First-principles data

Within RPBE, BAs (space group F4̄3m, No. 216) (in biaxial tension in (100), equal strains in the plane, free along its normal) (remark: not checked against measurements) is found to have an ideal biaxial strength (first maximum of the true stress) of 26.6 GPa and a biaxial engineering strain at peak stress of 24 %.